| Crystal | Space group | Theory | Volume-normalised absorption cross-section of a small spherical particle in water over 400–700 nm [μm²/μm³] | Volume-normalised absorption cross-section of a small spherical particle in water over 700–1350 nm [μm²/μm³] |
|---|---|---|---|---|
| W-Mo compound W4Mo3 | C2/m | DFT (r2SCAN) | 9.6 | 5.1 |
| Ca4ScIn5 | P4/mmm | DFT (r2SCAN) | 21 | 6.6 |
| Y2Rh5Sb2 | P4/mmm | DFT (r2SCAN) | 18 | 4.3 |
| lanthanum hafnium platinum germanide La2HfPt3Ge4 | P-4m2 | DFT (r2SCAN) | 15 | 5.9 |
| titanium gold zinc nitride Ti4AuZnN2 | P-6m2 | DFT (r2SCAN) | 16 | 4.8 |
| Y3RuRh2 | Cmmm | DFT (r2SCAN) | 22 | 6.3 |
| Ca2Pt4Al3 | Cmce | DFT (r2SCAN) | 23 | 4.7 |
| BaRu2Sb2 | I4/mmm | r2SCAN+rVV10 | 19 | 6.7 |